| Formula | Case | Method | Remark | Decadic logarithm of the Eyring–Polanyi rate per bond in s⁻¹ at 80 °C with the pre-formed etchant complex at 1 mol dm⁻³ |
|---|---|---|---|---|
| aqueous HF + H3O⁺ etch step on an oxidized Zr nitride surface (cluster ZrF3-NHZr(OH)3, Zr-N bond broken) | reactants plus 3 explicit H2O, preformed etchant complex conc. 1 M, incoming group attaches to the metal first | PBE0-D3(BJ)/SMD//B3LYP-D4 | this method missed its lab check; the change with temperature is unreliable; the metal has fewer neighbors than in many solids, so may react far more easily than its film; the metal may hold too few waters; ωB97M-V's barriers on metals are below measured ones; forms with a further bridge, which can be much lower, were left out | 4.1 |